Calculated properties

- MgTiAuCu (F-43m): EAM (force field) polycrystalline P-wave velocity 4.344 km/s, transverse wave speed cT in a polycrystalline solid 1.673 km/s, Debye temperature (elastic) 218.5 K
- strontium mercury germanide Sr2HgGe (Fm-3m, cubic): PBEsol polycrystalline P-wave velocity 3.322 km/s, transverse wave speed cT in a polycrystalline solid 1.977 km/s, Debye temperature (elastic) 213.2 K
- double perovskite strontium aluminum tantalate (Fm-3m, cubic): PBEsol polycrystalline P-wave velocity 7.054 km/s, transverse wave speed cT in a polycrystalline solid 4.118 km/s, Debye temperature (elastic) 597.9 K
- GaAl3P3Sb (Amm2): HISS polycrystalline P-wave velocity 6.605 km/s, transverse wave speed cT in a polycrystalline solid 3.813 km/s, Debye temperature (elastic) 448.1 K
- tantalum niobium nitride Ta5NbN6 (P-62m, hexagonal): PBEsol polycrystalline P-wave velocity 6.784 km/s, transverse wave speed cT in a polycrystalline solid 3.963 km/s, Debye temperature (elastic) 598.7 K
- hafnium zirconium carbide Hf3ZrC (Pm-3m, cubic): LDA polycrystalline P-wave velocity 4.552 km/s, transverse wave speed cT in a polycrystalline solid 2.376 km/s, Debye temperature (elastic) 301.7 K
- intermetallic CuGaAl (F-43m, cubic): MACE-MPA-0 (machine-learned potential) polycrystalline P-wave velocity 4.965 km/s, transverse wave speed cT in a polycrystalline solid 2.572 km/s, Debye temperature (elastic) 338.1 K
- intermetallic FeCo3Pd2 (P2/m, monoclinic): PBEsol polycrystalline P-wave velocity 5.521 km/s, transverse wave speed cT in a polycrystalline solid 2.697 km/s, Debye temperature (elastic) 392.4 K
- lead aluminum niobium oxide Pb2AlNbO6 (Fm-3m, cubic): MACE-MPA-0 (machine-learned potential) polycrystalline P-wave velocity 5.611 km/s, transverse wave speed cT in a polycrystalline solid 3.034 km/s, Debye temperature (elastic) 433.5 K
- Ag2Al2S3O (Pc, monoclinic): PBEsol polycrystalline P-wave velocity 4.464 km/s, transverse wave speed cT in a polycrystalline solid 2.134 km/s, Debye temperature (elastic) 269.6 K
- TiTaNb2 (F-43m): PET-OMAD-S (machine-learned potential) polycrystalline P-wave velocity 4.120 km/s, transverse wave speed cT in a polycrystalline solid 1.454 km/s, Debye temperature (elastic) 190.4 K
- intermetallic NiPdAu2Sn8 (I4/mmm, tetragonal): HSE06 polycrystalline P-wave velocity 3.160 km/s, transverse wave speed cT in a polycrystalline solid 0.901 km/s, Debye temperature (elastic) 107.1 K
- La4Se3S3 (Pmc2_1, orthorhombic): PBEsol polycrystalline P-wave velocity 4.452 km/s, transverse wave speed cT in a polycrystalline solid 2.393 km/s, Debye temperature (elastic) 269.9 K
- CuAgZnGeS4 (I-4, tetragonal): PBEsol polycrystalline P-wave velocity 4.962 km/s, transverse wave speed cT in a polycrystalline solid 2.429 km/s, Debye temperature (elastic) 301.8 K
- calcium lutetium oxide CaLu2O4 (Fd-3m, cubic): PET-OMat-S+D3(BJ) (machine-learned potential) polycrystalline P-wave velocity 5.021 km/s, transverse wave speed cT in a polycrystalline solid 2.460 km/s, Debye temperature (elastic) 335.5 K
- intermetallic SrZnGa2Sn (Imm2, orthorhombic): PBEsol polycrystalline P-wave velocity 3.672 km/s, transverse wave speed cT in a polycrystalline solid 1.893 km/s, Debye temperature (elastic) 224.6 K
- titanium tantalum nitride Ti3TaN (Pm-3m, cubic): MACE-MPA-0 (machine-learned potential) polycrystalline P-wave velocity 5.674 km/s, transverse wave speed cT in a polycrystalline solid 2.780 km/s, Debye temperature (elastic) 380.3 K
- zirconium platinum germanide ZrPt2Ge3 (Pm, monoclinic): PBEsol polycrystalline P-wave velocity 3.684 km/s, transverse wave speed cT in a polycrystalline solid 1.417 km/s, Debye temperature (elastic) 179.8 K
- intermetallic MoNi (P2_1/m, monoclinic): PBEsol polycrystalline P-wave velocity 6.084 km/s, transverse wave speed cT in a polycrystalline solid 2.854 km/s, Debye temperature (elastic) 409.9 K
- intermetallic Ni4CuAgAl6 (C2/m, monoclinic): PBEsol polycrystalline P-wave velocity 6.191 km/s, transverse wave speed cT in a polycrystalline solid 3.174 km/s, Debye temperature (elastic) 455.2 K
- InGaAl2SbAs3 (Cm): PET-OMat-S (machine-learned potential) polycrystalline P-wave velocity 4.601 km/s, transverse wave speed cT in a polycrystalline solid 2.632 km/s, Debye temperature (elastic) 291.6 K
- In2Ga3AlNP5 (Cm, monoclinic): PET-MAD-S 1.6 (machine-learned potential) polycrystalline P-wave velocity 5.738 km/s, transverse wave speed cT in a polycrystalline solid 3.237 km/s, Debye temperature (elastic) 393.2 K
- intermetallic CoNiCu8 (P2/m, monoclinic): PBEsol polycrystalline P-wave velocity 5.382 km/s, transverse wave speed cT in a polycrystalline solid 2.705 km/s, Debye temperature (elastic) 404.8 K
- Ba2Sc2AsP (Imma, orthorhombic): PBEsol polycrystalline P-wave velocity 3.206 km/s, transverse wave speed cT in a polycrystalline solid 1.799 km/s, Debye temperature (elastic) 189.4 K
- BaPb5Sr2Ta4O18 (P-6, hexagonal): PBEsol polycrystalline P-wave velocity 3.921 km/s, transverse wave speed cT in a polycrystalline solid 1.824 km/s, Debye temperature (elastic) 243.3 K
- B4PAs2Sb (Pmm2, orthorhombic): r2SCAN polycrystalline P-wave velocity 7.793 km/s, transverse wave speed cT in a polycrystalline solid 5.039 km/s, Debye temperature (elastic) 680.2 K
- intermetallic W3Fe (Fm-3m, cubic): SevenNet-l3i5 (machine-learned potential) (remark: not the ground state) polycrystalline P-wave velocity 4.528 km/s, transverse wave speed cT in a polycrystalline solid 1.957 km/s, Debye temperature (elastic) 265.3 K
- Al2NP (Pmc2_1, orthorhombic): PBEsol polycrystalline P-wave velocity 8.737 km/s, transverse wave speed cT in a polycrystalline solid 4.783 km/s, Debye temperature (elastic) 647.8 K
- NiAl (P213): PET-OMAD-S (machine-learned potential) polycrystalline P-wave velocity 6.598 km/s, transverse wave speed cT in a polycrystalline solid 3.640 km/s, Debye temperature (elastic) 527.5 K
- Ta7NbPt4 (I4mm): PBEsol polycrystalline P-wave velocity 4.385 km/s, transverse wave speed cT in a polycrystalline solid 2.122 km/s, Debye temperature (elastic) 277.1 K
- AgCuZnSiTe3Se (P1, triclinic): PBEsol polycrystalline P-wave velocity 3.856 km/s, transverse wave speed cT in a polycrystalline solid 1.945 km/s, Debye temperature (elastic) 219.1 K
- In4TeS3 (Pm): PBEsol polycrystalline P-wave velocity 3.208 km/s, transverse wave speed cT in a polycrystalline solid 1.861 km/s, Debye temperature (elastic) 209.5 K